BaCa3Se4 [Cmmm] by DFT (r2SCAN) (remark: doubtful) → mean electron effective mass 0.42 electron masses
SiGe [P-6m2], biaxially strained by +1.5% in the (10-10) plane by DFT-PBEsol (remark: doubtful: the gap is so narrow that the bands may be inverted) → mean electron effective mass 0.34 electron masses